Simulation summary

According to HSE06 hybrid DFT, Co4FePtNi12 in P-1 has a magnetic moment of 1.16 μB per atom. According to r2SCAN meta-GGA, Hf3TiCr2Ir2 in I4mm (remark: doubtful) has a magnetic moment of 0.23 μB per atom. At the r2SCAN meta-GGA level, GdCo2B2C in I4/mmm shows a magnetic moment of 1.21 μB per atom. According to r2SCAN meta-GGA, NiPt3Fe2 in P4/mmm, #123 has a magnetic moment of 1.40 μB per atom. According to BEEF-vdW, CoIrHfSc(110) in F-43m, #216 (9.0 Å film) has a magnetic moment of 0.02 μB per atom. According to BEEF-vdW, Mn2La3N5(100) in Immm, #71 (3.6 Å film) (remark: not the ground state) has a magnetic moment of 0.77 μB per atom. At the r²SCAN+rVV10 level, RuCs4O4(010) in C2/m, #12 (13.2 Å film) shows a magnetic moment of 0.22 μB per atom. At the mBEEF level, CrSb3Se4S4 in C2/m, #12 shows a magnetic moment of 0.18 μB per atom. At the DFT-LDA level, a film, in (0001) orientation, of Co3Fe2 (about 10 Å thick ({111} on the underlying cubic axes), with Ni for the outermost Fe) shows a magnetic moment of 1.20 μB per atom. According to TASK, Co in P6/mmm has a magnetic moment of 1.80 μB per atom. Measurements on Co (hcp, P63/mmc) find a saturation moment per atom of 1.7 μB. At the HSE12s level, Cu4Ni5(001) in I4/mmm, #139 (3.5 Å film) (remark: doubtful) shows a magnetic moment of 0.57 μB per atom. At the r2SCAN meta-GGA level, WV(001) in Fd-3m, #227 (12.2 Å film) shows a magnetic moment of 0.32 μB per atom. At the r2SCAN meta-GGA level, NiPt5(010) in Cmmm, #65 (17.4 Å film) shows a magnetic moment of 0.34 μB per atom. According to r2SCAN meta-GGA, a film, in (11-20) orientation, of CoFeMn2 (about 7 Å thick, with Ti for the outermost Mn) (remark: doubtful) has a magnetic moment of 1.99 μB per atom. At the HSE06 hybrid DFT level, Ni2PtFe(100) in I-4m2, #119 (5.4 Å film) shows a magnetic moment of 1.42 μB per atom. At the DFT (PBEsol) level, the (100) surface of Pt2Ni8Ga in C2/m (12.3 Å film) shows a magnetic moment of 0.37 μB per atom. At the DFT (PBEsol) level, Ni3Pt5Co2 in C2/m, #12 shows a magnetic moment of 0.78 μB per atom. At the r2SCAN meta-GGA level, CuAg2Co2(001) in C2/m, #12 (11.0 Å film) shows a magnetic moment of 0.74 μB per atom. According to HSEsol, Cu2Ag2TeO6 in C2/m, #12 (remark: not the ground state) has a magnetic moment of 0.18 μB per atom. According to SCAN, ordered Na1.5Li0.5MnBr2Cl2 in Pm, #6 has a magnetic moment of 0.71 μB per atom. At the HSE06 hybrid DFT level, the (11-20) surface of CoAgCu2 in R3m (6.5 Å film) shows a magnetic moment of 0.50 μB per atom. According to HSE06 hybrid DFT, GdZnPO in R-3m has a magnetic moment of 1.75 μB per atom. According to DFT (PBEsol), AuPtFe2(110) in P4/mmm, #123 (5.7 Å film) has a magnetic moment of 1.64 μB per atom. At the rVV10 level, CoCrTe2Br2 in P-1, #2 shows a magnetic moment of 0.50 μB per atom. According to HSE06 hybrid DFT, InNiCoSb(100) in P21, #4 (4.9 Å film) has a magnetic moment of 0.51 μB per atom. According to DFT-LDA, USi in Pnma has a magnetic moment of 0.46 μB per atom. According to HSE06 hybrid DFT, the (101) surface of Cs2VCl4Br2 in I4/mmm (11.9 Å film) has a magnetic moment of 0.11 μB per atom. According to HSE12s, CoAl2TeO8 in Cmmm has a magnetic moment of 0.08 μB per atom. According to HSE03, a film, in (110) orientation, of BiMnO4 (about 8 Å thick (on the ordered crystal's own axes), with S for the outermost O) has a magnetic moment of 0.33 μB per atom. According to DFT (PBEsol), ZnNi12Ge3 in Im-3m, #229 has a magnetic moment of 0.10 μB per atom. According to DFT (PBEsol), Ni2PdPt2Fe2(100) in C2/m, #12 (8.1 Å film) has a magnetic moment of 1.22 μB per atom. According to r2SCAN meta-GGA, the (110) surface of YMnAu4 in P4/mmm (7.5 Å film) has a magnetic moment of 0.78 μB per atom.